Calculations on GeSiW (010) in Cmcm (film 8.1 angstroms in thickness) with r2SCAN (remark: doubtful: it includes the strain energy of another functional's geometry) yield a surface energy of 1.99 J/m².

With PBEsol, we obtain for the (100) surface of CsCNS in Pnma (12.3 Å film) (remark: doubtful: it includes the strain energy of another functional's geometry) a surface energy of 0.12 J/m².